First-principles data

Q: What does LDA on rescaled PBEsol geometries give for a kink in the [011]-directed step bounding the (100) terrace of Cu [Fm-3m] (from the unreconstructed (29 -5 3) vicinal surface, kink spacing 10.1 Å, terrace width 9.1 Å) (remark: the same calculation in r2SCAN+rVV10 missed its lab check; not converged with the slab's thickness or the k-mesh)?
A: The formation energy per kink is 153 meV, the estimated mean separation of thermally excited kinks (25 °C, independent-kink approximation) is 48 nm, the estimated mean separation of thermally excited kinks (200 °C, independent-kink approximation) is 5.6 nm and the estimated mean separation of thermally excited kinks (400 °C, independent-kink approximation) is 2.0 nm.

Q: What does LDA on rescaled PBEsol geometries give for a kink in the [001]-directed step bounding the (110) terrace of W [Im-3m] (from the unreconstructed (10 5 -1) vicinal surface, kink spacing 7.9 Å, terrace width 6.7 Å) (remark: the same calculation in r2SCAN+rVV10 missed its lab check; negative in at least one functional, perhaps from numerical error or the kinks' interaction)?
A: The formation energy per kink is -28 meV.

Task: estimate the LDA on rescaled PBEsol geometries result for a kink in the step along [010] on the (100) surface of TiN [Fm-3m] (unreconstructed, from the vicinal (21 -1 5) surface with kinks 10.5 Å apart and terraces 8.8 Å wide, mean of its two sorts of kink) (remark: the same calculation in r2SCAN+rVV10 missed its lab check).
Answer: formation energy per kink 596 meV

Q: What does r2SCAN+rVV10 on rescaled PBEsol geometries give for a kink in the [011]-directed step bounding the (100) terrace of Ag [Fm-3m] (from the unreconstructed (29 -5 3) vicinal surface, kink spacing 11.5 Å, terrace width 10.4 Å) (remark: this method missed its lab check; not converged with the slab's thickness or the k-mesh)?
A: The formation energy per kink is 103 meV, the estimated mean separation of thermally excited kinks (25 °C, independent-kink approximation) is 8.3 nm, the estimated mean separation of thermally excited kinks (200 °C, independent-kink approximation) is 2.1 nm and the estimated mean separation of thermally excited kinks (400 °C, independent-kink approximation) is 1.1 nm.

Q: What does r2SCAN+rVV10 on rescaled PBEsol geometries give for a kink in the close-packed ledges of alternating A and B character on the (0001) surface plane of Ru [P63/mmc] (unreconstructed, from vicinal (-1 3 -2 18), kink spacing 6.7 Å, terrace width 8.4 Å, averaged over A and B steps) (remark: this method missed its lab check)?
A: The formation energy per kink is 309 meV, the estimated mean separation of thermally excited kinks (25 °C, independent-kink approximation) is 23000 nm, the estimated mean separation of thermally excited kinks (200 °C, independent-kink approximation) is 270 nm and the estimated mean separation of thermally excited kinks (400 °C, independent-kink approximation) is 28 nm.